DFT results

Formula; Space group; Theory; Result
AuSn₃Se₂(011̄1); P3̄m1; r2SCAN+rVV10; work function 4.32 eV
Cu2ZnSnS4; Pmn21; r2SCANh; magnetic moment 0.00 μB per atom